Computed values

reaction Hf(N(CH3)2)2(NH3)(Cp)* → Hf(N(CH3)2)2(Cp)* + NH3* on Hf/N-terminated HfN(100) by rev-vdW-DF2 -> breaking Hf-N bond distance at the TS 3.50 Å, magnitude of the imaginary vibrational wavenumber at the saddle point, slab kept rigid 79 cm⁻¹, q_Bader(ads) at the TS -0.74 e, ZPE(TS) − ZPE(reactant state) -0.05 eV